Calculated properties

Cd₂OS (space group I-42d); DFT-r2SCAN; calculated VBM–CBM gap: 0.65 eV
W₂VB₄ (space group Immm); DFT-r2SCAN; rigidity modulus: 220 GPa; E-modulus: 538 GPa
Lu₄CaTlNaO₈ (space group P2/c); DFT-r2SCAN; volume per atom: 15.6 Å³/atom
GaHgO₂ (space group C2/m); r2SCANh; volume per atom: 13.9 Å³/atom
C14 Ni₃Ti₂Si; DFT-r2SCAN; magnetic moment: 0.27 μB per atom
Ga₂YSr₂S₆F (space group P-42₁m), (201) face; r2SCAN+rVV10; VBM depth below vacuum: 5.89 eV
V₂O₁₁S₂ (space group C2); r2SCAN+rVV10; rigidity modulus: 33 GPa; E-modulus: 80 GPa
Zn4ScTe6 (space group P-3m1), (0001) surface; DFT-r2SCAN; surface energy: 0.16 J/m²
MgLaGe (space group P4/nmm); DFT-r2SCAN; calculated VBM–CBM gap: 0.00 eV
NbAlPb₂O₆ (space group Fm-3m); DFT-HSE06; calculated VBM–CBM gap: 3.61 eV
YB₂C₂ (space group P4/mbm), (102) face; DFT-r2SCAN; surface energy: 1.89 J/m²
Bi₃YS₆ (space group R-3m); r2SCAN+rVV10; magnetic moment: 0.00 μB per atom